Simulation summary

crystal, symmetry, system, functional, result
Pt3Ag, Cmmm, -, DFT-r2SCAN, energy of formation -0.04 eV/atom
SmMn(SeO3)2Cl, P-1, -, r2SCAN+U, bulk modulus 49 GPa
CsTlPbBr6, P312, -, r2SCAN+rVV10, field gradient Vzz (Cs) -1.66 ×10²¹ V/m²; field gradient's asymmetry (Cs) 0.00; quadrupole coupling size (Cs) 0.137 MHz; highest NQR line (Cs) 0.029 MHz; field gradient Vzz (Tl) -1.87 ×10²¹ V/m²; field gradient's asymmetry (Tl) 0.00
NaGeTcO5, C2/c, -, DFT-HSE06, calculated least direct gap 1.06 eV
KZnPuSe3, Cmcm, -, r2SCAN+rVV10 shifted to the HSE06 gap, refractive index at 589 nm (along a) 2.56; refractive index at 589 nm (along b) 2.25; refractive index at 589 nm (along c) 2.46
Y4CTe, C2/c, -, DFT-r2SCAN, volume 26.6 Å³/atom
PbScInBr6, P312, -, r2SCAN + spin-orbit coupling, r2SCAN gap with the coupling 2.40 eV
LaAg2As2, I4/mmm, -, DFT-r2SCAN, energy of formation -0.65 eV/atom
Zr2V2GeSi, P4mm, -, DFT-r2SCAN, shear modulus 82.2 GPa; Young's modulus 207 GPa; Poisson ratio 0.26; density 6.40 g/cm³; hydrostatic bulk modulus 144 GPa; universal anisotropy index 2.8
La4CuO7, C2/m, -, DFT-r2SCAN, net moment 0.00 μB/atom
beta-LiVO(AsO4), -, -, r2SCAN+U, mean Bader basin volume (Li) 3.1 Å³; mean Bader basin volume (V) 7.2 Å³; mean Bader basin volume (As) 7.6 Å³; mean Bader basin volume (O) 14.6 Å³
ZrAlSb2, Amm2, 121Sb Mössbauer parameters, DFT-r2SCAN, mean isomer shift against InSb 0.29 mm/s